Computed values

Formula; System; Method; Remark; Work function of the uncoated surface [eV]
clean Cu(111); ordered monolayer of the carboxylic acid C7H5F9O2 (R-COOH → RCOO* + ½ H2, R = 1H,1H,2H,2H-perfluorohexyl), coverage 3.04 molecules nm⁻², 1 per surface cell; optB88-vdW on rev-vdW-DF2 geometries; "not checked against measurements; noisy by about 0.05 eV"; 5.07